Calculated properties

According to PET-OMat-S (machine-learned potential), Ag2 Cd1 S1 Se3 Si1 (space group Cm) has a volume of 25.5 Å³/atom.
At the DFT-PBEsol level, As1 Au2 Pd10 Sb1 (space group I4/mmm) shows a volume of 16.1 Å³/atom.
According to DFT (r2SCAN), Ir2 Si2 Sr1 (space group Fmmm) has a volume of 17.9 Å³/atom.
According to DFT-PBEsol, Ca4SbTe2Br (space group Cccm) has a volume of 30.6 Å³/atom.